DFT results

crystal	symmetry	system	theory	result
LiHfPd2	Fm-3m	on the lattice of MgHfPd2	r2SCAN	mean NN distance 2.805 Å; average of the 8 shortest interatomic distances from the Li site 2.805 Å
CuGeSiP3	Cm, No. 8	biaxially strained by -2.25% in the (100) plane, cell otherwise fixed	r2SCAN	mean NN distance 2.211 Å; distance from germanium to the closest atom in its first coordination shell 2.242 Å; longest Ge–X distance (X = first-shell neighbor) 2.398 Å
Ag2CuAl2	I4/mmm, No. 139	in the unit cell of Ag2CuIn2	r2SCAN	mean NN distance 2.878 Å; average of the 13 shortest interatomic distances from the Al site 3.125 Å
Ag2CaSiS4	Pmn21	+3% biaxial strain in the (001) plane, other dimensions held	r2SCAN	mean NN distance 2.336 Å; distance from sulfur to the closest atom in its first coordination shell 2.144 Å; longest S–X distance (X = first-shell neighbor) 2.165 Å
YLuAl2O6	P-3m1, No. 164	+2% [1-100] uniaxial strain, lateral dimensions fixed	r2SCAN	mean NN distance 1.934 Å; distance from aluminum to the closest atom in its first coordination shell 1.814 Å; longest Al–X distance (X = first-shell neighbor) 2.013 Å
monoclinic AlNbO4	-	+4.5% shear deformation between [100] and [010]	HSE06	mean NN distance 1.854 Å; distance from niobium to the closest atom in its first coordination shell 1.780 Å; longest Nb–X distance (X = first-shell neighbor) 2.304 Å
VNi3	P63/mmc	on the lattice of NbNi3	r2SCAN	mean NN distance 2.546 Å; average of the 12 shortest interatomic distances from the V site 2.573 Å
TiV3Te8	R-3m, No. 166	magnetic ordering: UUD	rVV10	mean NN distance 2.754 Å
TaPt4S7Se3	P3m1	+4.5% shear strain between [1-100] and [0001]	r2SCAN+D3(BJ)	mean NN distance 2.430 Å; distance from selenium to the closest atom in its first coordination shell 2.470 Å; longest Se–X distance (X = first-shell neighbor) 2.617 Å
HfZrMo4O16	C2, No. 5	biaxially strained by +1% in the (001) plane, cell otherwise fixed	r2SCAN	mean NN distance 1.834 Å; distance from hafnium to the closest atom in its first coordination shell 2.122 Å; longest Hf–X distance (X = first-shell neighbor) 2.314 Å
Co2BiAsS2	P21, No. 4	in the unit cell of Ir2BiAsS2	HSE06	mean NN distance 2.395 Å; average of the 6 shortest interatomic distances from the Co site 2.494 Å
SrPbZn2O2S2	P3m1	+2.4% uniaxial strain along [11-20], other dimensions held	r2SCAN+rVV10	mean NN distance 2.154 Å; distance from oxygen to the closest atom in its first coordination shell 1.908 Å; longest O–X distance (X = first-shell neighbor) 1.926 Å
MnSnGe	I4mm, No. 107	↑↑↓↓ spin order	PBEsol	mean NN distance 2.619 Å
NbPt	P4/nmm	on the lattice of NbCu	r2SCAN	mean NN distance 2.634 Å; average of the 14 shortest interatomic distances from the Pt site 2.883 Å
CrRh	Pmma, No. 51	+1.8% shear deformation between [010] and [001]	r2SCAN	mean NN distance 2.542 Å; distance from rhodium to the closest atom in its first coordination shell 2.545 Å; longest Rh–X distance (X = first-shell neighbor) 2.767 Å
HgCr2O4	I41/amd, No. 141	biaxially strained by -3% in the (100) plane, cell otherwise fixed	r2SCAN	mean NN distance 1.990 Å; distance from mercury to the closest atom in its first coordination shell 2.132 Å; longest Hg–X distance (X = first-shell neighbor) 2.147 Å
Mg4Hg3Se3Te4	R3m, No. 160	in the unit cell of Cd4Hg3Se3Te4	r2SCAN	mean NN distance 2.741 Å; average of the 4 shortest interatomic distances from the Mg site 2.740 Å
SnGe3Se2Te2	Pm, No. 6	+2.25% shear deformation between [010] and [001]	rev-vdW-DF2	mean NN distance 2.700 Å; distance from germanium to the closest atom in its first coordination shell 2.575 Å; longest Ge–X distance (X = first-shell neighbor) 3.290 Å
Ba4SiGe3	Cm	+1.6% uniaxial strain along [010], other dimensions held	r2SCAN	mean NN distance 3.031 Å; distance from germanium to the closest atom in its first coordination shell 2.589 Å; longest Ge–X distance (X = first-shell neighbor) 2.692 Å
Hf6Zn4InPb	I4/mmm, No. 139	biaxially strained by +3% in the (001) plane, cell otherwise fixed	r2SCAN	mean NN distance 2.931 Å; distance from lead to the closest atom in its first coordination shell 3.176 Å; longest Pb–X distance (X = first-shell neighbor) 3.290 Å
Mn2CuGe	P4/mmm, No. 123	magnetic ordering: 90° spiral	PBEsol	mean NN distance 2.571 Å
SrPbNb4O12	P2/m, No. 10	in the unit cell of BaSrNb4O12	r2SCAN	mean NN distance 1.986 Å; average of the 10 shortest interatomic distances from the Pb site 2.806 Å
NaGeBiTe3	P3m1, No. 156	+2% [0001] uniaxial strain, lateral dimensions fixed	HSE06	mean NN distance 3.079 Å; distance from germanium to the closest atom in its first coordination shell 2.904 Å; longest Ge–X distance (X = first-shell neighbor) 3.223 Å
Ti3Cr2	R-3m, No. 166	in the unit cell of Ti3Mo2	r2SCAN	mean NN distance 2.543 Å; average of the 8 shortest interatomic distances from the Cr site 2.695 Å
BaPb3	R-3m, No. 166	+2.25% [0001] uniaxial strain, lateral dimensions fixed	r2SCAN	mean NN distance 3.390 Å; distance from barium to the closest atom in its first coordination shell 3.696 Å; longest Ba–X distance (X = first-shell neighbor) 3.811 Å
AlIn2Se3	P1, No. 1	+3.6% [010] uniaxial strain, lateral dimensions fixed	HSE06+D3	mean NN distance 2.505 Å; distance from aluminum to the closest atom in its first coordination shell 2.421 Å; longest Al–X distance (X = first-shell neighbor) 2.698 Å
Fe7Co3PdNi3	P4mm, No. 99	+5.4% shear deformation between [001] and [100]	PBEsol	mean NN distance 2.416 Å; distance from palladium to the closest atom in its first coordination shell 2.582 Å; longest Pd–X distance (X = first-shell neighbor) 2.709 Å
Ti2SnSe6	P-31m, No. 162	+2.4% shear deformation between [11-20] and [1-100]	r2SCAN+D3(BJ)	mean NN distance 2.576 Å; distance from tin to the closest atom in its first coordination shell 2.673 Å; longest Sn–X distance (X = first-shell neighbor) 2.713 Å
Rb2SiF6	Fm-3m, No. 225	in the unit cell of Cs2SiF6	PBEsol	mean NN distance 2.036 Å; average of the 12 shortest interatomic distances from the Rb site 3.159 Å
Hf2VIn	P4/mmm, No. 123	biaxially strained by +1% in the (001) plane, cell otherwise fixed	r2SCAN	mean NN distance 2.911 Å; distance from hafnium to the closest atom in its first coordination shell 2.854 Å; longest Hf–X distance (X = first-shell neighbor) 3.422 Å
Pd2In3	P-3m1, No. 164	biaxially strained by -3% in the (10-10) plane, cell otherwise fixed	r2SCAN	mean NN distance 2.678 Å; distance from palladium to the closest atom in its first coordination shell 2.671 Å; longest Pd–X distance (X = first-shell neighbor) 3.111 Å
TiPt2Se6	C2/m	on the lattice of SnPt2Se6	r2SCAN+D3(BJ)	mean NN distance 2.537 Å; average of the 6 shortest interatomic distances from the Ti site 2.595 Å